r2SCAN+rVV10 gives Cl8 Cs1 Ge2 Sb1 [P-1] a Cs-site Vzz of 1.74 ×10²¹ V/m², an asymmetry parameter of the electric field gradient at Cs of 0.34, a Cs quadrupolar coupling constant CQ (absolute value) of 0.144 MHz, a highest nuclear quadrupole resonance frequency of cesium of 0.031 MHz, a Ge-site Vzz of -15.5 ×10²¹ V/m² and an asymmetry parameter of the electric field gradient at Ge of 0.09. DFT-r2SCAN predicts that tau-Co20Al3B6 has a bulk modulus B of 223 GPa. DFT-r2SCAN predicts that intermetallic Fe5ZnAl2 [I4/mmm] has an Al quadrupolar coupling constant CQ (absolute value) of 3.17 MHz and a highest nuclear quadrupole resonance frequency of aluminum of 0.935 MHz. DFT-r2SCAN gives EuAuIn4 [Cmcm] a CIELAB lightness L* of 86, a CIELAB a* (+ red, − green) of 1, a CIE b* of 1 and a CIELAB chroma C* of 2.